Simulation summary

Compound, Space group, Theory, Remark, Magnetic moment per atom [μB/atom]
FeHfNS2, C2/m, r2SCAN+rVV10, -, 0.00
BiMoS3, P-3, r2SCAN+rVV10, -, 0.00
Ni2Pd2Au, P4/mmm, r²SCAN, the magnetic order is undecided, 0.41
Mn2FeGeO6, Pna21, r2SCAN+U, -, 0.00
ErRuO4, P-1, r²SCAN, 4f moments left out, 0.00
Y2Ge3N4, I4/mmm, r²SCAN, -, 0.00
Ta2PdSe6, C2/m, rev-vdW-DF2, -, 0.00
Y2ScN3, Pnma, r²SCAN, -, 0.00